1. Cs2CdGeS3O (P1): PBEsol+D3(BJ) (remark: doubtful: it includes the strain energy of another functional's geometry) mixing enthalpy with respect to I-4 Cs2CdGeO4 and I-4 Cs2CdGeS4 13.76 meV/atom
2. Cs2CdGeS2O2 (C2): PBEsol+D3(BJ) (remark: doubtful: it includes the strain energy of another functional's geometry) mixing enthalpy with respect to I-4 Cs2CdGeO4 and I-4 Cs2CdGeS4 61.60 meV/atom